Computed values

Experiment gives Li2S (Fm-3m) a density of 1.64 g/cm³ (cubic, 298 K) and a cohesive energy of 3.59 eV per atom (heats of formation). At the DFT (r2SCAN) level, antifluorite Li2S (space group Fm-3m) shows a density of 1.66 g/cm³, an energy above competing phases of -789 meV/atom and a cohesive energy of 3.55 eV/atom.

Measurements on ZnSnO3 (R3c) find a band gap of 3.4 eV. According to hybrid DFT (HSE06), LiNbO3-type zinc tin trioxide (space group R3c, no. 161) has a calculated least direct gap of 3.15 eV.

According to r2SCAN+rVV10, K2HfTe3 (space group P6_3/mcm, no. 193) has a net magnetic moment of 0.00 μB per atom.

At the derived from G₀W₀@r2SCAN (with r2SCAN's spin-orbit coupling added) level, bismuth sulfide bromide (space group P3m1, no. 156) shows a calculated mismatch between 1.7 eV and the gap by G0W0 with spin-orbit coupling of 0.02 eV.

At the linear response in PBEsol level, TiNbCN (space group R3m, no. 160) shows an electron-phonon coupling λ of 0.60.

At the DFT (r2SCAN) level, LiCa2PdH6 (space group Fm-3m, no. 225) shows a volume of 10.0 Å³ per atom.

In experiments on LaO (Fm-3m), the band gap is 0 eV (NaCl type, metallic, no gap). At the DFT (r2SCAN) level, NaCl-type lanthanum monoxide shows a calculated band gap of 0.00 eV.

At the DFT (r2SCAN) level, TlMg2TaO6 (space group R3) shows a calculated least direct gap of 2.23 eV.

According to DFT (r2SCAN), rubidium hydroxide (space group Cmc2_1, no. 36) has a largest coupling of a longitudinal thickness vibration of 0.4 %, a largest longitudinal piezoelectric strain coefficient of 7.5 pC/N, a largest longitudinal piezoelectric stress coefficient of 0.11 C/m², a largest longitudinal piezoelectric voltage coefficient of 93.0 mV m/N, a hydrostatic piezoelectric coefficient of 2.9 pC/N and a largest piezoelectric shear coefficient of 11.5 pC/N.

At the r2SCAN, of the electrons alone, at long wavelengths level, TlYTe2 (space group R-3m) shows a birefringence of 0.098 and a refractive index of 2.979.

According to r2SCAN+rVV10, Ni3In2Pb (space group P6/mmm, no. 191) has a formation energy of -0.13 eV per atom.

At the hybrid DFT (HSE06) level, Pb2SnF6 (space group Pnma, no. 62) shows a calculated band gap of 4.54 eV.

At the hybrid DFT (HSE06) level, WI2F6 (space group Fmmm, no. 69) shows a band gap by HSE06 of 0.00 eV.

According to Boltzmann equation in r2SCAN, 3R-CuRhO2 (temperature: 300) has a mean lattice thermal conductivity in r2SCAN at 300 K of 80.3 W/(m K), a lattice thermal conductivity in its worst direction at 300 K by the Boltzmann equation in r2SCAN of 78.35 W/(m K), a ratio of the best direction's lattice thermal conductivity to the worst's at 300 K by the Boltzmann equation in r2SCAN of 1.04, a mean width of the phonons, as a share of their frequency, at 300 K by the Boltzmann equation in r2SCAN of 0.5 % and a share of the lattice thermal conductivity that is tunnelling between modes at 300 K by the Boltzmann equation in r2SCAN of 0.0 %.

According to DFT (PBEsol), NaCoBeH6 (space group P3m1, no. 156) has a density of 1.81 g/cm³.

At the DFT (r2SCAN) level, KGe3NbO9 (space group P-6c2) shows a density of 3.79 g/cm³, an energy above competing phases of 16 meV/atom and a cohesive energy of 5.32 eV/atom.